Computed values

BaNbNO2 (P4mm) | HSE06+BSE | index of refraction at 589 nm (excitons included): 2.423
Ni3In2Bi (P6/mmm) | LDA | electronic density of states near the Fermi level (within about 0.2 eV): 0.695 states/eV per atom
TaNbV$_{2}$N$_{4}$ (No. 25) | HSE06 | formation energy per atom: -1.28 eV per atom
TaNbAsSb (No. 7) | PBEsol | formation energy per atom: -0.33 eV per atom
B20 PtAl (No. 198), +1.2% axial strain in the [111] direction | MACE-MPA-0 (machine-learned potential) | lowest zone-center optical phonon frequency (negative if imaginary): 84.13 cm^-1
LiYSn2 (I4/mmm) | PET-OMat-S (machine-learned potential) | bulk modulus B: 50 GPa
CaAg$_{2}$SnSe$_{4}$ (No. 82) | r²SCAN | average volume per atom: 29.6 A^3/atom
MgCd$_{3}$Zn$_{2}$S$_{6}$ (No. 156) | HSE06 | computed direct band gap: 2.574 eV | harmonic average of the effective mass of holes over crystal directions: 0.576 m0
Ti$_{4}$CO (No. 10) | HSEsol | average volume per atom: 12.1 A^3/atom
TaNbAu3 (Cmcm) | PBEsol | lowest zone-center optical phonon frequency (negative if imaginary): 60.85 cm^-1
Zn$_{2}$C (No. 164) | PET-MAD-S 1.6 (machine-learned potential) (remark: doubtful: the cell is unstable against strain in DFT) | elastic constant C$_{11}$: 199.4 GPa | elastic constant C$_{12}$: 25.23 GPa | elastic constant C$_{13}$: 13.89 GPa | elastic constant C$_{33}$: 72.14 GPa | elastic constant C$_{44}$: -27.22 GPa
Ba$_{2}$AgCuS$_{4}$ (No. 123) | HSE06 | lowest zone-center optical phonon frequency (negative if imaginary): 58.77 cm^-1
Ti$_{2}$Mo$_{3}$WC$_{3}$ (No. 156) | r²SCAN | electronic density of states near the Fermi level (within about 0.2 eV): 0.469 states/eV per atom
Ba$_{2}$SrV$_{2}$O$_{8}$ (No. 166) | revTPSS | formation energy per atom: -2.83 eV per atom
Ti$_{3}$Mn (No. 71) | r²SCAN | lowest zone-center optical phonon frequency (negative if imaginary): 86.70 cm^-1
TiMnRhGe (F-43m) | optB88-vdW | average volume per atom: 13.4 A^3/atom